SCAN+rVV10 predicts that a Ga₂Al₂NP₃(112̄0) slab (P3m1) (d_slab = 7.3 Å) (remark: doubtful: it includes the strain energy of another functional's geometry) has a surface energy γ of 0.63 J m-2.
HSE06 predicts that the (001) surface of LaNiAu2 (Cmcm) (15.0 Å film) (remark: doubtful: it includes the strain energy of another functional's geometry) has a surface energy γ of 1.13 J m-2.
PBEsol predicts that a Mg₄ZrAg₅(110) slab (P4/mmm) (d_slab = 8.9 Å) has a surface energy γ of 1.12 J m-2.
PBEsol predicts that an YPt₂Cu₂(100) slab (I4/mmm) (d_slab = 3.7 Å) has a surface energy γ of 1.58 J m-2.
HISS gives a Ta₂W(101̄0) slab (P3̄m1) (d_slab = 7.9 Å) (remark: doubtful: it includes the strain energy of another functional's geometry) a surface energy γ of 3.64 J m-2.
EAM (force field) gives a TiAuAl(112̄0) slab (P6₃/mmc) (d_slab = 8.8 Å) a surface energy γ of 0.97 J m-2.
HSE06 predicts that an YbGa₂Al₂(100) slab (I4/mmm) (d_slab = 4.1 Å) (remark: doubtful: it includes the strain energy of another functional's geometry) has a surface energy γ of 0.97 J m-2.
BEEF-vdW predicts that a Rb₂KAt₃(112̄0) slab (P3̄m1) (d_slab = 5.2 Å) (remark: doubtful: it includes the strain energy of another functional's geometry) has a surface energy γ of 0.18 J m-2.
PBEsol predicts that a Mn₄GeS₈(001) slab (F4̄3m) (d_slab = 4.6 Å) has a surface energy γ of 0.27 J m-2.
PET-MAD-S 1.6 (machine-learned potential) predicts that a VPd₃Cu₂(101) slab (P4/mmm) (d_slab = 13.2 Å) has a surface energy γ of 1.94 J m-2.
HSE06 gives a Mg₄In₃(0001) slab (P6₃/m) (d_slab = 10.6 Å) (remark: doubtful: it includes the strain energy of another functional's geometry) a surface energy γ of 0.40 J m-2.
PBEsol predicts that an ordered Ga₀.₅Al₀.₅As₀.₅Sb₀.₅(112̄0) slab (R3m) (d_slab = 10.4 Å) has a surface energy γ of 0.59 J m-2.
LDA predicts that a Cd₃Zn₃S₄Se₂(100) slab (C2) (d_slab = 12.1 Å) (remark: doubtful: it includes the strain energy of another functional's geometry) has a surface energy γ of 0.48 J m-2.
PET-OMAD-S (machine-learned potential) predicts that an ordered Hg₀.₂₅Zn₀.₇₅S(112̄0) slab (P3m1) (d_slab = 3.9 Å) has a surface energy γ of 0.31 J m-2.
PET-OMat-S (machine-learned potential) predicts that a NbVSi(001) slab (Pnma) (d_slab = 11.8 Å) has a surface energy γ of 2.66 J m-2.
PBEsol predicts that a CaLaAgTe₃(010) slab (P2₁/m) (d_slab = 6.5 Å) has a surface energy γ of 0.75 J m-2.